DFT results

Pt5B2 (space group C2/c), wavelength: 633, thickness: 10 by GGA-PBEsol -> minimum plasma energy over polarizations 4.62 eV, ratio of the two largest principal plasma energies (smaller/larger) 0.94, R(633 nm) 55 %, plasmonic quality factor −ε1/ε2 at 633 nm 0.15, L* 76, a* 1
Sr2Cu5Al5(021) (space group Cmmm) by r²SCAN -> E_surf 1.15 J m⁻²
SrS (space group Pm-3m), (111) surface by r²SCAN (remark: may be polar) -> E_surf 1.41 J m⁻²
Ba2SrTeO6 (space group R-3), gap: HSE06, wavelength: 180, thickness: 500 by r2SCAN with independent particles and HSE06's gap, at long wavelengths -> static refractive index in the independent-particle approximation 1.87, IPA birefringence Δn(0) in the static limit 0.012
YInSe3 (space group Pnma) by r2SCAN, of the electrons alone, at long wavelengths -> n_max − n_min 0.112, index of refraction (n) 3.149
spinel cadmium thioaluminate (space group Fd-3m) by strained cells' stresses (r2SCAN) -> longitudinal modulus used as AMSET input 137 GPa
Pt2CdZn (space group P4/mmm) by anisotropic Eliashberg theory in r2SCAN -> superconducting transition temperature from anisotropic Eliashberg theory with the r2SCAN functional 0.0 K
CaIr2O6 (space group P-31m) by r2SCAN+DMFT at 600 K with no U on the anions (remark: as a metal, which may be false) -> DMFT optical spectral weight below 0.5 eV relative to band theory 104 %, T_vis of a 10 nm film from DMFT 83 %, fraction of incident solar energy absorbed by the flat metal surface in DMFT 70 %, DMFT absorption coefficient at 633 nm 6.0 per μm, DMFT reflectance at 633 nm 8 %, calculated paramagnetic-state gap in the dynamical mean-field theory calculation of optical properties 0.0 eV
double perovskite barium indium tantalate by HSE -> net magnetic moment μ 0.00 μB per atom
GeSeS (space group I212121), (112) surface by r²SCAN -> E_surf 0.39 J m⁻²
Ba2Zr7O16 (space group R-3) by r²SCAN -> r2SCAN-BTE κl ∥ a at 300 K 4.46 W/(m K), phonon thermal conductivity along b at 300 K from r²SCAN Boltzmann transport calculations 4.46 W/(m K), r2SCAN BTE lattice thermal conductivity along c at 300 K 5.93 W/(m K), κ-weighted median phonon MFP (r2SCAN, BTE, 300 K) 35.8 nm, r2SCAN-BTE orientationally averaged lattice thermal conductivity at 300 K in the isotopically pure limit 4.97 W/(m K), relative weight of four-phonon processes in the scattering of heat-conducting phonons at 300 K (r2SCAN Boltzmann transport) 4.0 %
magnesium orthovanadate (Mg3V2O8) (space group Cmce) by r2SCAN+U+rVV10 -> ρ_calc 3.55 g cm⁻³, E_compound − E_competing phases -31 meV/atom [observed: density 3.473 g/cm³ (orthorhombic, calculated crystallographic density)]